Simulation summary

Calculations on thallium gold selenide (TlAuSe) (Cmcm) with PET-MAD-S 1.6 (machine-learned potential) (remark: without LO-TO splitting) yield a highest Γ-point phonon frequency of 225 cm^-1.